| Crystal | Symmetry | System | Theory | Remark | Result |
|---|---|---|---|---|---|
| Ba2CaAu3Sn4 | P-4m2, no. 115 | neutral antisite Ca on the Ba sublattice, 30-atom cell | r2SCAN meta-GGA | - | density of states N(E) averaged over approximately E_F ± 0.4 eV 0.467 states/eV per atom |
| Hf6N2O | P-31m, no. 162 | neutral N vacancy defect, 27-atom cell | r2SCAN-L | - | density of states N(E) averaged over approximately E_F ± 0.4 eV 0.568 states/eV per atom |
| FePt2Ni | P4/mmm, no. 123 | Pt-site vanadium, 1 in 16 | vdW-DF2 | doubtful | density of states N(E) averaged over approximately E_F ± 0.4 eV 1.031 states/eV per atom; electron spin polarization in an energy window around E_F -44.77 %; M_tot per cell 31.19 μB; largest single-site spin moment (m_max) 2.891 μB |
| MgZn2-type ScRe2 | - | - | r2SCAN meta-GGA | - | density of states N(E) averaged over approximately E_F ± 0.4 eV 0.646 states/eV per atom |
| Ba2YPdO6 | Fm-3m, no. 225 | Y-site La, 1 in 4 | MS-B86bl | - | density of states N(E) averaged over approximately E_F ± 0.4 eV 0.838 states/eV per atom |
| Mo5Ag | C2/m, no. 12 | - | BEEF-vdW | - | density of states N(E) averaged over approximately E_F ± 0.4 eV 0.713 states/eV per atom |
| MnRhP | P-62m | Cl substituting for P (next to 3 Mn and 6 Rh), 1 in 9 | DFT (PBEsol) | - | density of states N(E) averaged over approximately E_F ± 0.4 eV 0.507 states/eV per atom; electron spin polarization in an energy window around E_F -32.28 %; M_tot per cell 27.17 μB; largest single-site spin moment (m_max) 3.206 μB |
| TaWMoP3 | R3 | Cr substituting for W, 1 in 4 | r2SCAN meta-GGA | - | density of states N(E) averaged over approximately E_F ± 0.4 eV 0.461 states/eV per atom |
| Sr2MgIr3Sb4 | C222, no. 21 | Ir-site Pd (4-fold site), 1 in 9 | mBEEF | - | density of states N(E) averaged over approximately E_F ± 0.4 eV 0.454 states/eV per atom |
| Hf2WCr3 | R-3m, no. 166 | - | r2SCAN+rVV10 | - | density of states N(E) averaged over approximately E_F ± 0.4 eV 0.585 states/eV per atom |
| CrNi9Cu2 | P4/mmm | neutral Cu-on-Ni antisite (site 1 of 4), 48-atom cell | DFT (PBEsol) | - | density of states N(E) averaged over approximately E_F ± 0.4 eV 1.351 states/eV per atom; electron spin polarization in an energy window around E_F -16.96 %; M_tot per cell 15.89 μB; largest single-site spin moment (m_max) 1.168 μB |
| NiAs-type SnCu | P63/mmc | Pd substituting for Sn, 1 in 16 | r2SCAN meta-GGA | - | density of states N(E) averaged over approximately E_F ± 0.4 eV 0.335 states/eV per atom |
| YRhPdIn | F-43m, no. 216 | - | DFT (PBEsol) | - | density of states N(E) averaged over approximately E_F ± 0.4 eV 0.618 states/eV per atom |
| Cu2TiTe3 | - | Te-site I (next to 3 Cu and 2 Ti) in a sheet, 8.33% I | r2SCAN+SOC | - | density of states N(E) averaged over approximately E_F ± 0.4 eV 0.446 states/eV per atom |
| GeSbTe3 | - | Te-site S (next to 1 Ge and 2 Sb) in a sheet, 4.17% S | DFT (PBEsol) | - | density of states N(E) averaged over approximately E_F ± 0.4 eV 0.465 states/eV per atom |
| Hf3Ti2In3 | P63/mcm, no. 193 | neutral In vacancy defect, 32-atom cell | rev-vdW-DF2 | - | density of states N(E) averaged over approximately E_F ± 0.4 eV 1.118 states/eV per atom |
| antiperovskite Ni3InN | - | In-site Sc, 1 in 8 | HSE06 hybrid DFT | - | density of states N(E) averaged over approximately E_F ± 0.4 eV 0.210 states/eV per atom |
| Ba2Pd4SnSb3 | P-4m2, no. 115 | neutral Ba vacancy defect, 30-atom cell | r2SCAN meta-GGA | - | density of states N(E) averaged over approximately E_F ± 0.4 eV 0.516 states/eV per atom |
| Zr4TaN4 | I4/m | neutral Ta vacancy, 36-atom cell | DFT-LDA | - | density of states N(E) averaged over approximately E_F ± 0.4 eV 0.330 states/eV per atom |
| MoNi3 | P63/mmc, no. 194 | neutral Mo vacancy defect, 24-atom cell | DFT (PBEsol) | - | density of states N(E) averaged over approximately E_F ± 0.4 eV 0.872 states/eV per atom |
| Zn2Ga3Al6 | R-3m, no. 166 | - | DFT (PBEsol) | - | density of states N(E) averaged over approximately E_F ± 0.4 eV 0.369 states/eV per atom |
| TiNb3Ni4 | I4mm, no. 107 | - | r2SCAN meta-GGA | - | density of states N(E) averaged over approximately E_F ± 0.4 eV 0.607 states/eV per atom; mixing energy relative to TiNi and NbNi in the P4/nmm structure -32.27 meV/atom |
| Nb2Au12ZnNi | I4/mmm, no. 139 | - | MS-B86bl | - | density of states N(E) averaged over approximately E_F ± 0.4 eV 0.943 states/eV per atom |
| BePbSb2 | I-42d, no. 122 | - | DFT-LDA | - | density of states N(E) averaged over approximately E_F ± 0.4 eV 0.183 states/eV per atom |
| Fe4PdNi7 | P-1 | - | vdW-DF-cx | - | density of states N(E) averaged over approximately E_F ± 0.4 eV 1.017 states/eV per atom; electron spin polarization in an energy window around E_F -58.74 %; largest single-site spin moment (m_max) 2.758 μB |
| YZrZn2 | Fm-3m, no. 225 | - | r2SCAN+SOC | - | density of states N(E) averaged over approximately E_F ± 0.4 eV 0.849 states/eV per atom |
| Ga4AlN2As3 | R3m, no. 160 | neutral As vacancy defect (site 2 of 3), 30-atom cell | HSE06 hybrid DFT | - | density of states N(E) averaged over approximately E_F ± 0.4 eV 0.108 states/eV per atom |
| CaPdNiAl5 | Imm2, no. 44 | neutral Ca vacancy defect, 32-atom cell | r2SCAN-L | - | density of states N(E) averaged over approximately E_F ± 0.4 eV 0.395 states/eV per atom |
| ScMnSi | P4/nmm, no. 129 | - | r2SCAN meta-GGA | - | density of states N(E) averaged over approximately E_F ± 0.4 eV 0.621 states/eV per atom; electron spin polarization in an energy window around E_F -9.67 %; polycrystalline shear modulus in the Voigt-Reuss-Hill approximation 77.39 GPa; aggregate Young's modulus Y (VRH) 190.1 GPa; elastic constant C11 190.0 GPa; elastic constant C12 99.63 GPa |
| ZrTaIr2Si2 | P21/m, no. 11 | Ta-site Mo, 1 in 4 | DFT-LDA | - | density of states N(E) averaged over approximately E_F ± 0.4 eV 0.482 states/eV per atom |
| CsCl-type PdAl | - | Pd-site Na, 1 in 16 | r2SCAN+SOC | - | density of states N(E) averaged over approximately E_F ± 0.4 eV 0.313 states/eV per atom |
| Hf4C3S | R-3m, no. 166 | neutral H interstitial defect, 32-atom cell | r2SCAN-L | - | density of states N(E) averaged over approximately E_F ± 0.4 eV 0.252 states/eV per atom |